Calculated properties

formula, space group, system, functional, remark, result
AlB5N3As3, "Amm2, #38", -, OFR2, -, density of states within about 0.4 eV of the Fermi level 0.208 states/eV per atom
SrCaY2O8, "Cm, #8", -, PBEsol, -, density of states within about 0.4 eV of the Fermi level 0.889 states/eV per atom
Fe5Co2Ni5, C2/m, +1.12% shear strain between [010] and [001], r²SCAN, -, density of states within about 0.4 eV of the Fermi level 0.647 states/eV per atom; spin polarisation near the Fermi level -59.39 %; largest spin moment on one atom 3.044 μB; energy relative to the unstrained cell 0.533 meV/atom; shear stress 1.361 GPa
Ni2GaSnAl, "Cm, #8", -, r²SCAN, -, density of states within about 0.4 eV of the Fermi level 0.236 states/eV per atom; energy relative to the P2/m order -13.46 meV/atom
Ce2Au2O2TeS, "Imma, #74", -, r²SCAN, -, density of states within about 0.4 eV of the Fermi level 0.739 states/eV per atom; spin polarisation near the Fermi level 70.07 %; largest spin moment on one atom 0.617 μB
Pt2Pd8MgInGe2, I4/mmm, +1.2% biaxial strain in the (001) plane, MS-B86bl, -, density of states within about 0.4 eV of the Fermi level 0.679 states/eV per atom
C2H4Sb4, P21/c, "+2% biaxial strain in the (010) plane, other dimensions held", rVV10, -, "density of states within about 0.4 eV of the Fermi level 0.183 states/eV per atom; energy relative to the unstrained cell 2.706 meV/atom; mean in-plane stress, positive in tension 1.106 GPa"
selenium, "Cmme, #67", P = 4.5 GPa, HSE06+D3(BJ), doubtful: the cell's symmetry or starting geometry may have kept it from a lower structure, density of states within about 0.4 eV of the Fermi level 0.458 states/eV per atom